DFT results

## slab model of the antipolar orthorhombic Pbca Hf0.5Zr0.5O2 (001) surface (free-standing, 6 cation layers), clean film at a biaxial strain of -1.5%, Hf planes alternating with Zr planes, indexed to a 10.0 × 5.2 × 5.1 Å bulk cell
one-shot HSE06 on r2SCAN+rVV10 orbitals and geometries results
remark: not checked against measurements; it may have no barrier to the lower form; only metastable
surface formation energy (mean of both faces, relative to the equally strained crystal): 1.70 J m-2
relative energy (unstrained monoclinic P21/c bulk taken as zero): 528.2 meV per cation

## parallel bilayer of MoSi2N4 sliding from AbBcBbA BcCaCcB to AbBcBbA CaAbAaC stacking, ε_biaxial = +2%, registry given bottom first, anions in caps
LDA results
remark: the same calculation in r2SCAN+rVV10 missed its lab check
Frenkel–Kontorova width of a shear-type domain wall: 7.10 nm

## amorphous Ta50C25N25 with one added Re atom, starting positions at the largest voids, after relaxation, mean over sites
r2SCAN results
remark: not checked against measurements; a learned potential made the glass; the glass settled further at some sites
solution energy with respect to elemental bulk Re: 0.75 eV

## reaction Ti(N(CH3)2)4(g) + 3/2 SiH3Cl(g) → TiSi(s) + 1/2 SiHCl3(g) + 4 CH3NCH2(g) + 4 H2(g)
RPBE//rev-vdW-DF2 results
remark: this method missed its lab check, putting depositions too far uphill
ΔE_rxn (electronic): 4.01 eV
reaction Gibbs energy at 200 °C with all gaseous species at partial pressures of 1 bar: -0.49 eV
reaction Gibbs energy at 300 °C with all gaseous species at partial pressures of 1 bar: -1.27 eV
reaction Gibbs energy at 400 °C with all gaseous species at partial pressures of 1 bar: -2.06 eV